[PBEsol] Y₅NiPb₃ intermetallic (space group P6₃/mcm), neutral antisite Y on the Pb sublattice, 36-atom cell, μi = μi(pure element): ΔEf = 2.36 eV